DFT results

Sm3Sb5O12 in #217 | r2SCAN meta-GGA | shear modulus: 44.6 GPa | Young's modulus: 110 GPa | Poisson ratio: 0.23 | density: 6.35 g/cm³ | hydrostatic bulk modulus: 67.5 GPa | universal anisotropy index: 0.06